CoFe (P-6m2, hexagonal), (11-20) surface plane, 6.2-Å-thick slab / GGA-PBE (remark: not the ground state) / surface energy 2.06 J/m²
Ge3Si (P6_3mc, hexagonal), As(Ge) (next to 1 Ge and 3 Si), (0001)-oriented, in-plane biaxial strain of -1.6%, 1 of 24 sites doped / GGA-PBEsol / ΔE_sub 0.52 eV
PtCo2Si6 (Immm), (001) surface, 5.7 Å film / GGA-PBEsol / mean distance to the closest neighbouring atom 2.278 Å / slab thickness between the outermost nuclei 3.868 Å / minimum interatomic distance 2.242 Å
rutile MoO2 (P4_2/mnm, tetragonal), (001) surface plane, 6.3-Å-thick slab / GGA-PBEsol (remark: doubtful) / maximum local spin moment 0.000 μB
alpha-LiSiNO, (100) surface plane, 5.2-Å-thick slab / WC / EA 2.37 eV
β-HfNBr (R-3m), sheet, 3 layers / HSEsol / EA 4.06 eV
TiSSe, nanosheet / GGA-PBE (remark: doubtful) / work function Φ 5.39 eV
GeSi3 (R-3m, rhombohedral), Si(Ge)^{×}, supercell of 32 atoms, under silicon-rich conditions / PET-OMat-S (machine-learned potential) / formation energy 2.44 eV
TiNb3C2N2 (P-6m2, hexagonal) / r2SCAN meta-GGA / D(E) averaged from about 0.4 eV below to about 0.4 eV above E_F 0.410 states/eV per atom
HfCoGa (P-62m, hexagonal) / MS2 / D(E) averaged from about 0.4 eV below to about 0.4 eV above E_F 0.639 states/eV per atom
MgYAg (P-62m, hexagonal), (10-10) surface plane, 13.1-Å-thick slab / r2SCAN meta-GGA / D(E) averaged from about 0.2 eV below to about 0.2 eV above E_F 0.875 states/eV per atom
YScTa2O8 (P1, triclinic) / HSE06 hybrid DFT (remark: doubtful: it includes the strain energy of another functional's geometry) / formation energy referenced to the Pc phases of ScTaO4 and YTaO4 30.87 meV per atom
Mn3Si (Fm-3m, cubic), Si(Mn)^{×} (next to 8 Mn), 32-atom host supercell / LAK / net spin magnetic moment per cell 57.15 μB / maximum local spin moment 2.963 μB
BeZn2S3 (P3m1, trigonal), (11-20) surface plane, 7.3-Å-thick slab / HSE06@PBE / valence band maximum below the vacuum level 7.00 eV
Ag3Au2Bi (R32) / GGA-PBEsol (remark: doubtful: it includes the strain energy of another functional's geometry) / formation energy 0.05 eV/atom
Fe, (001) film, about 9 Å thick, with Co for the outermost Fe / GGA-PBEsol / magnetic moment per atom 2.22 μB per atom
NiTiCl6 (R3, rhombohedral), nanosheet, number of layers: 1 / GGA-PBE / valence band maximum below the vacuum level 6.92 eV
GeSb2Se4 (R3m, rhombohedral), V(Ge)^{×}, relative to the pure elements, supercell of 28 atoms / PET-MAD-S 1.6 (machine-learned potential) (remark: doubtful: it includes the strain energy of another functional's geometry) / formation energy 1.02 eV
Au8Pd4In3Bi (I4/mmm, tetragonal) / GGA-PBEsol / calculated density 15.14 g/cc / mean distance to the closest neighbouring atom 2.834 Å / a-axis length 8.134 Å / cell length c 8.472 Å / mean bond length at the In site for 12-fold coordination 2.898 Å / mean bond length at the Bi site for 12-fold coordination 2.971 Å
In2AlBP4 (Cm) / vdW-DF-cx (remark: doubtful: it includes the strain energy of another functional's geometry) / formation energy -0.11 eV/atom
NaFeAs (P4/nmm, tetragonal), V(Fe)^{×}, relative to the pure elements, supercell of 24 atoms / r2SCAN+rVV10 (remark: doubtful: it includes the strain energy of another functional's geometry) / formation energy 0.16 eV
face-centered cubic Co, (110) surface plane, 5.0-Å-thick slab / r2SCAN meta-GGA (remark: doubtful: it includes the strain energy of another functional's geometry) / surface energy 2.72 J/m² [expt.: Co (Fm-3m): mean surface energy 1.95 J/m² (solid-vapour, near melting point)]
NbWCN (P3m1, trigonal), (11-20) surface plane, 8.7-Å-thick slab / r2SCAN meta-GGA / mean distance to the closest neighbouring atom 2.120 Å / slab thickness between the outermost nuclei 7.282 Å / minimum interatomic distance 2.011 Å
MnTe (P-3m1, trigonal), Fe(Mn), (0001)-oriented, in-plane biaxial strain of -3%, 1 of 18 sites doped / GGA-PBE / D(E) averaged from about 0.4 eV below to about 0.4 eV above E_F 0.366 states/eV per atom / DOS spin polarization near E_F 17.92 % / net spin magnetic moment per cell 1.129 μB / maximum local spin moment 3.904 μB